Calculated properties

Σ19 (331)[1-10] symmetric tilt grain boundary in fluorite NiSi2
functional: r²SCAN
closest Ni-Ni approach: 2.89 Å
smallest distance between an nickel atom and any silicon atom: 2.27 Å
closest Si-Si approach: 2.31 Å

Ni on the Si site at the (101) twin boundary in MnP-type NiSi, 1.98 solute atoms per nm²
functional: r²SCAN
remark: a lower structure may exist
closest Ni-Ni approach: 2.28 Å
smallest distance between an nickel atom and any silicon atom: 2.29 Å
nickel solute charge by Bader partitioning: -0.21 e
segregation-induced normal expansion of the grain boundary, relative to the undecorated boundary: 0.02 Å

nickel on the Al sublattice at the Σ3 (111)[11̄0] symmetric tilt grain boundary in NiAl with the CsCl structure, 1.76 solute atoms per nm²
functional: r²SCAN
closest Ni-Ni approach: 2.34 Å
smallest distance between an nickel atom and any aluminum atom: 2.73 Å
nickel solute charge by Bader partitioning: -0.23 e
segregation-induced normal expansion of the grain boundary, relative to the undecorated boundary: -0.02 Å